First-principles data

Formula; Symmetry; Case; Functional; Remark; Result; expt.
Bi2SbScSe6; R3m, No. 160; -; PET-OMAD-S+D3(BJ) (machine-learned potential); -; elastic constant C44 31.87 GPa; -
LiScF4; R-3m; -; SevenNet-0 (machine-learned potential); -; "elastic constant C44 34.74 GPa; VRH Poisson's ratio 0.312; aggregate compressional wave velocity VP 5.473 km/s; vt (polycrystal) 2.860 km/s; Debye temperature derived from elastic moduli 422.5 K"; -
Ba2O6PbZr; P4/mmm, No. 123; -; GGA-PBEsol; -; "elastic constant C33 272.4 GPa; elastic constant C44 71.11 GPa; VRH Poisson's ratio 0.257; aggregate compressional wave velocity VP 5.840 km/s; vt (polycrystal) 3.338 km/s; Debye temperature derived from elastic moduli 446.8 K"; -
AsFeSb; Pmn2_1, No. 31; +1% biaxial strain in the (001) plane; PET-OMAD-S (machine-learned potential); -; volume 17.3 Å^3/atom; -
AlB5N6; P-62m, No. 189; at 0.5 GPa; HSE06@PBE; -; calculated minimum direct energy gap 5.246 eV; -
MgMnO3 ilmenite; -; -; GGA-PBEsol; -; "lattice constant a 4.927 Å; c-axis lattice parameter 13.67 Å; mass per unit volume 4.410 g/cc; mean nearest-neighbour distance 1.908 Å"; a = 4.945, c = 13.73 Å (trigonal)
BaMgO7Se2; Ama2, No. 40; -; SevenNet-0+D3(BJ) (machine-learned potential); -; ΔEf -1.66 eV atom⁻¹; -
Fe4HfSc; F-43m, No. 216; -; GGA-PBE; -; total magnetic moment per atom 1.01 μB per atom; -
Nb4ZrN5; Immm; -; PET-MAD-S 1.6 (machine-learned potential); -; lowest zone-centre optic mode frequency (negative when imaginary) -117.5 cm^-1; -
Cd2SeTe; R3m, No. 160; -; SevenNet-0 (machine-learned potential); -; "GH 9.49 GPa; aggregate Young's modulus Y (VRH) 26.17 GPa; E − E(P3m1) -0.11 meV atom⁻¹; VRH Poisson's ratio 0.379; aggregate compressional wave velocity VP 2.998 km/s; vt (polycrystal) 1.325 km/s"; -
Co3GaN; Pm-3m, No. 221; on the lattice of Cr3GaN; LAK; doubtful: the run may have ended in a false, metastable or unconverged electronic or spin state; total magnetic moment per atom 0.90 μB per atom; -
SSe2Sn3; P-3m1, No. 164; at 1.5 GPa; GGA-PBEsol; -; calculated bandgap 0.00 eV; -
C3Ge2Si5; R3m, No. 160; +3% biaxial strain in the (0001) plane, other dimensions held; GGA-PBE; -; calculated bandgap 0.00 eV; -
MoTe4W; -; freestanding sheet, -0.8% biaxial strain in its plane; r²SCAN; -; conduction band minimum below the vacuum level 3.74 eV; -
Fe6NiPt; P4/mmm, No. 123; -; GGA-PBEsol; -; volume 11.8 Å^3/atom; -
PdPb2Zn; Pmm2; -; MACE-MPA-0 (machine-learned potential); -; lowest zone-centre optic mode frequency (negative when imaginary) 37.54 cm^-1; -